Computed values

r2SCAN+D4 predicts that B1 Br3 P4 S3 [P21/m, monoclinic] has a B0 of 11 GPa.